| compound | symmetry | system | theory | result |
|---|---|---|---|---|
| Tl2CuRhCl6 | I4/m | - | r2SCAN | calculated direct gap Eg^dir 0.70 eV |
| Pb2 Rh3 S2 (0001) surface | R-3m | another cut | PBE | surface energy γ 0.39 J/m^2 |
| Cu1 Pb1 S3 Y1 (010) surface | Pnma | against: CdTe | HSE06, as a correction to r²SCAN+rVV10 | ionisation energy calculated with HSE06 5.20 eV; EA (HSE06) 2.72 eV |
| Cd1 S4 Si1 Sr1 | Ama2 | - | r²SCAN+U, scaled to measurement | Eem(Mn²⁺) from r²SCAN+U 1.91 eV |
| Cd1 Cs2 Pt3 Tl4 | R-3m | - | r2SCAN | ΔEf -0.29 eV atom⁻¹ |
| half-Heusler YbPdBi | - | - | r²SCAN+rVV10 | atomic volume 24.6 Å³ per atom |
| Na2Pd2Ag | Immm | - | r2SCAN | net magnetic moment μ 0.00 μ_B/atom |
| EuIr2As2 | P4/nmm | - | r2SCAN | ρ_calc 12.44 g/cm³; atomization energy per atom 5.18 eV atom⁻¹; electronic DOS g(EF) 0.48 per eV per atom |
| KTlF2 | P21/m | - | r²SCAN+rVV10 | calculated VBM–CBM gap 3.13 eV |
| Al1 Pt1 Sr1 (001) surface | Pnma | - | r2SCAN | work function Φ 2.51 eV |
| Ba2 Pd2 Sn1 | C2/c | - | r2SCAN | net magnetic moment μ 0.00 μ_B/atom |
| K2 O4 W1 | C2/m | - | r2SCAN | self-trapping energy EST of a hole 0.68 eV; self-trapped hole (STH) level above Ev 2.22 eV |